Compound	System	Theory	Result
transition state of the gas-phase reaction Al(CH3CH(CH3)O)(CH3)2 + HOSiH2OSiH2OH → Al(OSiH2OSiH2OH)(CH3)2 + CH3CH(CH3)OH	singlet path; path: proton relay through the neighboring OH; second reactant: a molecular model of a pair of neighbouring silanols; surface modeled: silica	ωB97X-D3(BJ)	magnitude of the imaginary frequency 786 cm-1; total Hirshfeld charge on the first reactant's atoms 0.03 e
the transition state of the gas-phase ligand exchange SiCl(CH3)3 + Zn(C2H5)2 → Si(CH2CH3)(CH3)3 + Zn(C2H5)Cl	singlet path	ωB97X-D3(BJ)	magnitude of the imaginary frequency 196 cm-1; Si-Zn distance (additional bond between the two reactants) 2.72 Å; Si-Zn Mayer bond order (additional bond between the two reactants) 0.14; total Hirshfeld charge on the first reactant's atoms -0.05 e
transition state of the gas-phase abstraction Pt(CH3)2(cod) + CH3 → Pt(CH2)(CH3)(cod) + CH4	doublet path; cod: 1,5-cyclooctadiene	ωB97X-D3(BJ)	magnitude of the imaginary frequency 1676 cm-1; total Hirshfeld charge on the first reactant's atoms 0.04 e; net spin population on the first reactant's atoms 0.47
transition state of the gas-phase ligand exchange Al(CH3CH(CH3)O)(CH3)2 + SiH2Cl2 → Al(CH3CH(CH3)O)(CH3)Cl + SiH2ClCH3	on the singlet potential energy surface	ωB97X-D3(BJ)	magnitude of the imaginary frequency 162 cm-1; Al-Si distance (additional bond between the two reactants) 2.83 Å; Al-Si Mayer bond order (additional bond between the two reactants) 0.15; total Hirshfeld charge on the first reactant's atoms 0.09 e
Nb(CH3)3Cl2 + HCl → Nb(CH3)2Cl3 + CH4 TS (protolysis, gas phase)	on the singlet potential energy surface	ωB97X-D3(BJ)	magnitude of the imaginary frequency 703 cm-1; total Hirshfeld charge on the first reactant's atoms 0.10 e
TS of the ligand exchange TiF4(g) + Zn(C2H5)2(g) → Ti(C2H5)F3(g) + Zn(C2H5)F(g)	on the singlet potential energy surface	ωB97X-D3(BJ)	magnitude of the imaginary frequency 59 cm-1; Ti-Zn distance (additional bond between the two reactants) 2.78 Å; Ti-Zn Mayer bond order (additional bond between the two reactants) 0.13; total Hirshfeld charge on the first reactant's atoms -0.23 e
transition state of the gas-phase reaction Hf(CH3O)3Cp + SiH3OH → Hf(OSiH3)(CH3O)3 + CpH	singlet path; second reactant: a molecular model of a lone silanol, in its smallest model; surface modeled: silica	ωB97X-D3(BJ)	magnitude of the imaginary frequency 1180 cm-1; total Hirshfeld charge on the first reactant's atoms 0.09 e
transition state of the gas-phase oxidative addition RhCp + CH4 → RhH(CH3)Cp	singlet channel, step 2 out of 2	ωB97X-D3(BJ)	magnitude of the imaginary frequency 694 cm-1; total Hirshfeld charge on the first reactant's atoms 0.07 e
the transition state of the gas-phase silylation PtCl2(CO)2 + SiH4 → Pt(SiH3)Cl(CO)2 + HCl	singlet path, step 2 of 2	ωB97X-D3(BJ)	magnitude of the imaginary frequency 857 cm-1; Pt-H distance (additional bond between the two reactants) 1.62 Å; Pt-H Mayer bond order (additional bond between the two reactants) 0.55; Cl-Si distance (additional bond between the two reactants) 2.96 Å; Cl-Si Mayer bond order (additional bond between the two reactants) 0.18; total Hirshfeld charge on the first reactant's atoms 0.00 e
TS of the ligand exchange TaI5(g) + SiH2Cl2(g) → TaClI4(g) + SiH2ClI(g)	on the singlet potential energy surface	ωB97X-D3(BJ)	magnitude of the imaginary frequency 130 cm-1; total Hirshfeld charge on the first reactant's atoms 0.06 e
TS(TaF5 + Si2Cl6 → Ta(SiCl3)F4 + SiCl3F, gas-phase silylation)	on the singlet potential energy surface	ωB97X-D3(BJ)	magnitude of the imaginary frequency 105 cm-1; Ta-Cl distance (additional bond between the two reactants) 2.57 Å; Ta-Cl Mayer bond order (additional bond between the two reactants) 0.50; total Hirshfeld charge on the first reactant's atoms 0.03 e
gas-phase insertion transition state [SiH3N(CH3)2···SiCl2]‡ leading to CH3N(CH3)SiH2SiHCl2	on the singlet potential energy surface	ωB97X-D3(BJ)	magnitude of the imaginary frequency 328 cm-1; total Hirshfeld charge on the first reactant's atoms 0.14 e